| Formula | Symmetry | Theory | Result |
|---|---|---|---|
| NaTi4O8 (sodium titanium oxide) | P-1 | r²SCAN+U | dNN(Ti–O) 1.79 Å; dNN(Na–O) 2.45 Å |
| Y2Mg3Fe2 intermetallic | Cmmm | r²SCAN | shortest Fe–Fe distance 2.40 Å; dNN(Y–Fe) 2.90 Å; dNN(Mg–Fe) 3.01 Å; shortest Mg–Mg distance 3.20 Å |
| Sc2CuSi2 (scandium copper silicide) | C2/m | r²SCAN | dNN(Cu–Si) 2.34 Å; dNN(Sc–Si) 2.75 Å |
| Ag5GaAl2 intermetallic | Immm | r²SCAN | dNN(Ag–Al) 2.70 Å; dNN(Ga–Al) 2.87 Å |